Computed values

## orthorhombic CoMnPd2 (110) (Pmmm), 6.7 Å thick
revPBE results
net moment: 1.66 μB/atom

## rhombohedral ordered K0.5Rb1.5SeBr3Cl3 (R3m)
r2SCAN+D3(BJ) results
volume: 29.6 Å³/atom

## monoclinic MoNbS3Se5W2 (Pm)
DFT-LDA results
energy of formation: -0.84 eV/atom

## monoclinic ordered Hf0.5Ti0.5O2 (P21/m), neutral vacancy on the Hf sublattice, vs. pure elements, 24 atoms/cell
DFT (PBE) results
remark: doubtful: the cells may be in different spin or electronic states, so their differences needn't come from the stated change
defect formation energy: 15.47 eV

## rock-salt FNa (001) (Fm-3m), 9.4 Å thick
PW91 results
ionization energy: 6.86 eV

## defect chalcopyrite In2Te4Zn, neutral vacancy on the In sublattice (site 2 of 2), calculated in a cell of 35 atoms
DFT (r2SCAN) results
net spin moment of the cell: 1 μB
largest spin moment on one atom: 0.204 μB

## monoclinic ordered W0.5Mo0.5Te2 (C2/m), two-dimensional (2D) nanosheet, 1-layer slab
HSE06@PBE results
electron affinity: 3.27 eV

## pyrite-type RuS2 (Pa-3), neutral S antisite on the Ru site, supercell of 24 atoms, under ruthenium-rich conditions
PET-OMat-S (machine-learned potential) results
defect formation energy: 5.16 eV

## trigonal MoS2Se2Ta (P3m1), neutral vacancy on the S sublattice (next to 3 Ta), 24-atom supercell at -1.5% (0001) epitaxial strain
PBE+D3(BJ) results
mean outward shift of the defect site's first shell of neighbours: -0.080 Å
largest shift of a host atom: 0.100 Å

## Cu2Sb-type AlGeMn (100) (P4/nmm), 5.8 Å thick
DFT-LDA results
net moment: 0.87 μB/atom

## tetragonal Mg2O3Zn (I4/mmm), substitutional F impurity at the O site (next to 2 Mg and 4 Zn), sublattice concentration 1/15
DFT (PBEsol) results
lattice constant a: 3.024 Å
lattice constant c: 12.80 Å
mean distance from the doped site to its 6 nearest neighbours: 2.237 Å
change in volume per atom: 2.867 %

## cubic ordered Sn0.875Si0.125 (P-43m), substitutional Sb impurity at the Si site, sublattice concentration 1/4
DFT (PBE) results
density of states within about 0.4 eV of the Fermi level: 0.125 states/eV per atom

## orthorhombic GeHfO8SiSn (Cmm2)
MACE-MPA-0 (machine-learned potential) results
transverse speed of sound in a polycrystal: 4.121 km/s
elastic Debye temperature: 621.0 K

## trigonal ordered GeS1.4Se0.6 (P3m1), substitutional Sb impurity at the Se site (site 2 of 3), sublattice concentration 1/12
DFT-LDA results
remark: doubtful: it includes the strain energy of another functional's geometry
substitution energy: 0.32 eV

## monoclinic ordered Mg0.75Cd0.25O (010) (C2/m), 6.2 Å thick
DFT (PBEsol) results
remark: doubtful: it includes the strain energy of another functional's geometry
surface energy: 2.04 J/m2

## Si3Ge2Sn (P3m1), (11-20) surface, 4.0 Å film, hydrogen-capped
DFT (PBE) results
ionization energy: 4.98 eV